compound; space group; case; theory; result
SrPt6Ga4; P-6m2; substitutional Pb on the Ga site (9-fold site), 1 in every 12 substituted; DFT (PBEsol); DOS within ~0.4 eV of E_F 0.381 states/eV per atom
LaNi2Si2; P4/nmm; neutral Si on the Ni site (4-fold site), periodic cell with 30 atoms; DFT (LDA); DOS within ~0.4 eV of E_F 0.525 states/eV per atom
L12 VRh3; -; substitutional Co on the vanadium site, 1 in every 8 substituted; vdW-DF-cx; "DOS within ~0.4 eV of E_F 0.879 states/eV per atom; spin polarization near the Fermi level -4.98 %; total spin moment m_s of the cell 3.487 μ_B; maximum local spin moment 1.968 μ_B"
La3Pt4; R-3; -; DFT (r2SCAN); DOS within ~0.4 eV of E_F 0.481 states/eV per atom
Ni3C; R-3c; substitutional Cl on the C site, Cl doping level: 25%; DFT (PBEsol); DOS within ~0.4 eV of E_F 0.666 states/eV per atom
NbNi3; P63/mmc; -; DFT (LDA); DOS within ~0.4 eV of E_F 0.610 states/eV per atom
YPt9Ga2; P4/mmm; neutral Pt monovacancy (site 4 of 4), periodic cell with 24 atoms; TM; DOS within ~0.4 eV of E_F 0.578 states/eV per atom
Ti5Al11; P4mm; substitutional Zn on the Al site (site 7 of 7), 1 in every 22 substituted; DFT (r2SCAN); DOS within ~0.4 eV of E_F 0.441 states/eV per atom